Computed values

Calculations on ordered Hg0.25Zn0.75S0.75Se0.25 in P3m1 with DFT (PBEsol) yield a lowest optical phonon frequency at Γ (imaginary shown as negative) of 22.46 1/cm. With hybrid DFT (HSE06), we obtain for YPt2Sn in P6_3/mmc (remark: doubtful: it includes the strain energy of another functional's geometry) an enthalpy of formation of -1.2 eV per atom. Calculations on CaLaFe4Si4 in P4/mmm (on the lattice of CaLaFe4Ge4) with DFT (PBEsol) yield an elastic constant C33 of 87.79 GPa, an elastic constant C44 of 64.37 GPa, a polycrystalline Poisson's ratio ν (Hill average) of 0.175, a longitudinal sound speed in the polycrystalline material of 5.425 km s⁻¹, a v_t (polycrystal) of 3.406 km s⁻¹ and a θ_D^el of 439.8 K. With DFT (PBEsol), we obtain for Hf3VNi4 in P4/mmm a K_0 of 168 GPa. With AM05, we obtain for Na2LiNiH6 in Fm-3m (at 9 GPa) a D(E) averaged from about 0.2 eV below to about 0.2 eV above E_F of 0.255 states/eV per atom. Calculations on Ca2Rh3Pt in R-3m (at 5 GPa) with DFT (r2SCAN) yield a D(E) averaged from about 0.2 eV below to about 0.2 eV above E_F of 0.709 states/eV per atom. Calculations on Mg2STe in Pmc21 with hybrid DFT (HSE06) yield a computed band gap E_g of 3.0 eV. With HSE06@PBE, we obtain for an atomically thin sheet of ordered Sb2S0.5Se0.5Te2 (+2% uniaxial strain along a shortest lattice vector) (remark: doubtful) an electron affinity of 4.0 eV.